The (110) surface of plutonium diantimonide (Cmce) (thickness t = 8.6 Å) was studied in DFT-PBEsol, where its magnetic moment per atom equals 1.8 Bohr magnetons per atom. AuAsO₃ (C2/m) was studied in DFT-r2SCAN, where its volume equals 13 A^3/atom. Within MS-PBEl, a two-dimensional crystal of InGa₅Te₃Se₃ (Cm) (1L) (remark: doubtful) is found to have an electron affinity of 3.4 eV. LaNi2In (Pmma) was studied in HISS, where its near-Fermi-level density of states (DOS, window half-width ≈ 0.4 eV) equals 0.380 states/eV per atom. Within rev-vdW-DF2, Sn₂Ge₃SeTe₄ (Cm) is found to have a calculated maximum bandgap in the neighbourhood of the Fermi energy of 0.396 eV and a calculated energy gap between occupied and unoccupied states of 0.396 eV. The (110) surface of IrNiSi (F4̄3m) (thickness t = 3.8 Å) was studied in r2SCAN+rVV10, where its work function φ equals 5.3 eV. A neutral Cu vacancy in NbPtCu (P6̄m2) (36-atom supercell, referenced to the pure elements) was studied in PET-OMAD-S (machine-learned potential), where its E_f equals 1.1 eV. A neutral H interstitial defect in ZnAl₄O₇ (C2/c) (48-atom supercell, referenced to the pure elements) was studied in DFT (LDA) (remark: doubtful: it includes the strain energy of another functional's geometry), where its E_f equals 1.8 eV.